Simulation summary

Within harmonic transition-state theory on rev-vdW-DF2, the Al(CH3)2Cl* → Al(CH3)2* + Cl* step on a NiAl(110) slab with Al/Ni termination and 1.2 iPr-amd per nm² already adsorbed (1.64 nm² cell, iPr-amd: N,N'-diisopropylacetamidinate) (remark: this method missed its lab check on clean surfaces' barriers; may be too fast, as any rise to the separated fragments isn't counted) is found to have a log10 of the forward rate constant in s⁻¹ (200 °C) of 8.8, a log10 of the forward rate constant in s⁻¹ (300 °C) of 9.5, a log10 of the forward rate constant in s⁻¹ (400 °C) of 10.0 and a log10 of the reaction probability per collision from the gas (300 °C, if the layer doesn't block it) of -1.0. Within DFT-r2SCAN, an O atom (neighbours Ga at 1.85 Å (which has 4 O), In at 2.19 Å (6 O), In at 2.43 Å (5 O), In at 2.50 Å (6 O); 2.85 Å from the defect) at interstitial H (charge -1; as H on metal; nearest metals In at 1.7 Å, In at 3.0 Å, Ga at 3.1 Å, Ga at 3.3 Å and Ga at 3.6 Å) in amorphous In-Ga-Zn oxide (In:Ga:Zn = 2:3:1) (remark: not checked against measurements; a learned potential made the glass; usually not the lowest form at this charge; without the cell's charged background, about 0.2 eV higher per unit of positive charge; with the core hole its sign may differ) is found to have an initial-state O 1s binding-energy shift (relative to its element's mean in the defect-free film) of -0.06 eV and an initial-state O 1s binding-energy shift (relative to the same atom without the defect) of -0.36 eV. An O atom (of a hydroxyl; neighbours In at 2.09 Å (which has 6 O), In at 2.19 Å (5 O); H at 0.976 Å; 0.98 Å from the defect) at interstitial H (charge +1; as a hydroxyl; nearest metals Zn at 2.5 Å, In at 2.6 Å, In at 2.6 Å, In at 3.3 Å and Zn at 3.4 Å) in amorphous multicomponent oxide with In, Ga and Zn cations in a mole ratio of 4:1:1 was studied in DFT-r2SCAN (remark: not checked against measurements; a learned potential made the glass; without the cell's charged background, about 0.2 eV higher per unit of positive charge; with the core hole its sign may differ), where its initial-state O 1s binding-energy shift (relative to its element's mean in the defect-free film) equals -0.04 eV and its initial-state O 1s binding-energy shift (relative to the same atom without the defect) equals 0.78 eV. Within PBEsol ΔSCF on r²SCAN+rVV10 geometries, a surface Ti atom (bonded to 5 O, and to Br of the adsorbate; 2.4 Å below the adsorbate-free surface's top heavy atom) beside reacted HBr (split into Br (on Ti) and H (on O)) on chlorinated rutile TiO2(110), with 2.6 terminal Cl and 2.6 bridging Cl per nm² (at a coverage of 0.87/nm²) (remark: its lab check passed, but had no case like this; its calibration, in a metal, may not carry over; other products may be lower; less sure, as electrons probably drifted into a level that the hole pulls down; less sure for a transition metal in a compound) is found to have a core-level Ti 2p3/2 binding energy (from the vacuum level of the adsorbate-free surface, calibrated to one measured line) of 463.68 eV. Within PBEsol on HSE06 geometries, a Pt atom occupying a Ga lattice site in monoclinic gallium sesquioxide (charge 0, spin 1/2, on the Ga site with 6 O at a mean 2.00 Å, about C1 symmetry, nucleus: Pt with 6 O at 2.01 to 2.29 Å, part of the defect and with the most spin) (remark: transition-metal guests' couplings missed their lab check; much of the isotropic part may be the PAW potential's error; the orbital term is left out, and may be large) is found to have an isotropic ¹⁹⁵Pt hyperfine coupling a of 303 MHz. the elementary step SiH4* → SiH3* + H* on the Si-terminated (110) surface of Mo3Si at a preadsorbed Si coverage of 17.7 nm⁻² (supercell area of 1.35 nm²) was studied in optB88-vdW//rev-vdW-DF2 (remark: the same calculation in rev-vdW-DF2 missed its lab check on clean surfaces' barriers; the saddle has no imaginary mode on a rigid slab; the search may have missed a lower arrangement of the layer; it binds differently on the clean surface), where its energy of the transition state less that on the clean surface, both relative to the gas equals 1.46 eV. The gallium recoil atom in GaN (gallium mononitride) (P63mc) (hexagonal wurtzite lattice, struck atom bound to 4 nitrogen atoms, cell of 192 atoms at 0 K, knocked towards one of them at roughly 3° to the bond line, 3° from heading straight for a bonded atom and 108° from the hexagonal axis, initial line of flight missing the nitrogen atom 1.9 Å ahead by 0.1 Å, a single recoil of 27.1 eV) was studied in HSE06 on r²SCAN geometries (remark: not checked against measurements), where its energy stored in the relaxed damage equals 14.13 eV. Within r²SCAN+rVV10, an initially adsorbate-free β-Si3N4(0001) surface in a rearranged configuration, with N atoms replaced at an areal density of 2.7 nm⁻², each by 3 Br (1.50 nm² supercell) (remark: a rebuilt layer, which a real surface needn't reach) is found to have a mean Bader charge before the modification (lifted surface Si bonded to 3 Br of the added atoms) of 3.05 e, a mean Bader charge after the modification (lifted surface Si bonded to 3 Br of the added atoms) of 2.86 e, a mean length of the intact back bonds to N before the modification (lifted surface Si bonded to 3 Br of the added atoms) of 1.697 Å and a mean length of the intact back bonds to N after the modification (lifted surface Si bonded to 3 Br of the added atoms) of 1.711 Å. Within DFT-HSE06, an Al atom occupying a Si lattice site complexed with a H interstitial in zircon-type hafnium(IV) silicate (charge +1, spin 1/2, about C1 symmetry, nucleus: Hf with 8 O at 2.05 to 2.31 Å, 2.2 Å from the atom with the most spin) (remark: the isotropic part lacks core polarization) is found to have a principal ¹⁷⁷Hf hyperfine value (smallest in size) of -12.8 MHz, a principal ¹⁷⁷Hf hyperfine value (middle in size) of -13.2 MHz and a principal ¹⁷⁷Hf hyperfine value (largest in size) of -15.3 MHz. Within DFT (LDA), a bilayer of GaSe-type GaInTe2 (Te-Ga-In-Te from the bottom) in AbbA BccB stacking (stacking order: bottom → top, anions: uppercase) (remark: not checked against measurements) is found to have an interlayer spacing between the facing atomic planes of 3.144 Å, an electrostatic potential step (vacuum above minus below) of -277.2 mV, an interlayer shear mode of rigid layers of 14.7 cm-1 and an interlayer breathing mode of rigid layers of 22.5 cm-1. Within LAK on r²SCAN geometries, a Zn atom (bonded to 4 O; 3.08 Å from the defect) at an O vacancy (charge +2; the missing O was bonded to 4 Zn; nearest metals Zn at 2.0 Å, Zn at 2.4 Å, Zn at 2.8 Å, Zn at 2.8 Å and Zn at 3.1 Å) in amorphous In-Zn oxide (In:Zn = 1:2) (remark: such values missed their lab check; a learned potential made the glass; includes a lasting rearrangement of the glass) is found to have a quadrupole coupling C_Q of ⁶⁷Zn of 15.3 MHz. F on O's site next to interstitial H in α-SnO (P4/nmm) (charge 0) was studied in DFT-r2SCAN (remark: such values missed their lab check), where its initial-state O 1s binding-energy shift from the perfect crystal (mean over 2 atoms 2.5 Å from the defect's centre) equals 0.07 eV, its initial-state O 1s binding-energy shift from the perfect crystal (mean over 2 atoms 2.6 Å from the defect's centre) equals 0.10 eV, its initial-state O 1s binding-energy shift from the perfect crystal (one atom 3.8 Å from the defect's centre) equals 0.00 eV and its initial-state O 1s binding-energy shift from the perfect crystal (one atom 4.9 Å from the defect's centre) equals 0.00 eV. A Hf atom occupying an Al lattice site in wurtzite aluminium nitride (q = +1) was studied in HSE06 (partly with r²SCAN force constants) + T-matrix (remark: not checked against measurements; the defect's scattering is probably a little low; a charged defect's resonance can depend on the cell's size), where its lowest resonant phonon-scattering frequency (sharp or broad, from the scattering phase shifts) equals 3.1 THz. A Zr atom occupying an Y lattice site complexed with a H interstitial in cubic yttrium sesquioxide (charge state -1, C1 symmetry) was studied in RPBE at r²SCAN's lattice, where its mean distance from H to 4 Y neighbours (for the defect's H) equals 2.305 Å. H abstraction from the hfac ligand, Rh(hfac)(CO)2* → Rh(CF3C(O)CC(CF3)O)(CO)2* + H*, on Si-covered Rh(111) (10.2 nm⁻²) (1.57 nm² cell, hfac: hexafluoroacetylacetonate) was studied in rev-vdW-DF2 (remark: this method missed its lab check on clean surfaces' barriers; the barrier may be too high, as the path starts above the reactants' lowest state; the surface itself rearranges; it binds differently on the clean surface), where its energy of the transition state less that on the clean surface, both relative to the gas equals -0.25 eV. Within PBEsol on HSE06 geometries, a Mg atom occupying a Si lattice site complexed with an O interstitial in 4H-carborundum (P63mc) (4H polytype, charge +1, spin 1/2, on the quasi-cubic site of Si, about C1 symmetry, nucleus: O with 1 C at 1.31 Å, 1 Si at 1.70 Å and 1 Mg at 1.99 Å, part of the defect, 2.96 Å from the atom with the most spin) (remark: rough, as it's sensitive to the k-mesh) is found to have an isotropic ¹⁷O hyperfine coupling a of -0.98 MHz and an axial ¹⁷O hyperfine coupling b (A∥ = a + 2b) of -0.62 MHz.